{"compound": "PbRu2O6", "space_group": "P-31m, No. 162", "method": "DFT-PBEsol", "volume [Å³/atom]": 13.2}
{"compound": "Fe2NiGa", "space_group": "F-43m, No. 216", "method": "PBEsol+DMFT", "largest lasting moment of a d shell in the paramagnet [μB]": 2.418, "largest instantaneous moment of a d shell [μB]": 2.671}